Computed values

Within rev-vdW-DF2, solid Y(C12H22NO2)3 (C12H22NO2 has SMILES CCC(C=C([O-])C(C)(C)C)=NCCOC) (molecular crystal, space group P21/c, 4 formula units per primitive cell, hypothetical packing copied from the Er analogue) is found to have a mean Y–O bond distance of 2.285 angstrom, a mean Y–N bond distance of 2.491 angstrom, a shortest intermolecular O···H distance of 2.37 angstrom, a min. intermol. H-H dist. of 2.15 angstrom and a shortest intermolecular C···H distance of 2.74 angstrom.